## BeZnTe2, (010) film, about 8 Å thick ({11-20} on the underlying hexagonal axes), with Se for the outermost Te
HSE results
calculated smallest direct gap: 3.397 eV